r²SCAN predicts that As at the Σ3 (111)[1-10] symmetric tilt grain boundary in bcc Mo (substituting on the most compressed Mo site, one solute atom per 0.69 nm²) (remark: this method missed its lab check) has a segregation energy from a substitutional site in bulk Mo (negative if bound) of -1.28 eV.